Simulation summary

TaBr$_5$ (space group Pnma) was studied in rev-vdW-DF2, where its energy of a C2/m polymorph relative to this structure equals 0.000 eV per atom.